fluorine-terminated silicon (111) with one Si-F bond per top-layer atom, etch step (*Si)3SiF + MeOH(g) → (*Si)3Si(OCH3) + HF(g) (MeOH replacing F), in-plane cell area of 1.15 nm²; r2SCAN+rVV10 (remark: its k-points omit Γ, so the gap may be too wide); highest occupied level of the slab (before the step, relative to vacuum): -6.83 eV; lowest unoccupied level of the slab (before the step, relative to vacuum): -5.54 eV; highest occupied level of the slab (after the step, with any gaseous product gone, relative to vacuum): -6.31 eV
amorphous Si3N4 surface with 4.3 NH2 nm⁻² and 4.3 NH nm⁻², full inhibitor layer of hexanethiol (bound by HexSH → C6H13S* + H*, opening a bond of the surface), supercell area 1.16 nm², surface density 2.6 molecules per nm²; r2SCAN+rVV10 (remark: one patch of a glass that a learned potential made; sensitive to the site; the slab has a lower form; this layer may not form); highest occupied level of the slab (relative to vacuum): -4.39 eV; lowest unoccupied level of the slab (relative to vacuum): -0.58 eV
a-HfO2 (F coverage: 6.7 nm⁻²), inhibitor layer of aniline (bound by aniline → aniline*), supercell area 1.19 nm², surface density 0.8 molecules per nm²; r2SCAN+rVV10 (remark: one patch of a glass that a learned potential made; the slab has a lower form); highest occupied level of the slab (relative to vacuum): -6.21 eV; lowest unoccupied level of the slab (relative to vacuum): -2.26 eV
α-Al2O3(0001) (initially bare) at a coverage of 5.1 HF/nm², cell area 1.37 nm²; r2SCAN+rVV10 (remark: a rebuilt layer, which a real surface needn't reach); highest occupied level of the slab (relative to vacuum): -8.20 eV; lowest unoccupied level of the slab (relative to vacuum): -2.99 eV
amorphous SiO2 with 4.1 OH per nm², reaction O-H* + SiH2Me2 → O-SiHMe2* + H2 (first ligand exchange), 1.45 nm² cell; r2SCAN+rVV10 (remark: one patch of a glass that a learned potential made); highest occupied level of the slab (after the step, with any gaseous product gone, relative to vacuum): -7.60 eV; lowest unoccupied level of the slab (after the step, with any gaseous product gone, relative to vacuum): -1.72 eV; change in the cell's outward dipole (after the step, with any gaseous product gone, from the surface before the step): 0.17 e Å